When Sr₂SnSeS₃ (Ama2, No. 40) is calculated with r²SCAN+rVV10 shifted to the HSE06 gap, the refractive index in the long-wavelength limit is 2.27, the optical dielectric constant is 5.17, the RI at 589 nm is 2.40, the zero-frequency electronic birefringence Δn(0) is 0.040, the double refraction for 589 nm light is 0.047 and the Vd is 13. When the copper tantalum oxide CuTaO₃ (Pnma, No. 62) is calculated with r²SCAN shifted to the HSE06 gap, the refractive index in the long-wavelength limit is 2.54, the optical dielectric constant is 6.45, the RI at 589 nm is 2.93, the zero-frequency electronic birefringence Δn(0) is 0.078, the double refraction for 589 nm light is 0.202 and the absorption threshold for vertical transitions at α = 1 μm⁻¹ is 2.22 eV.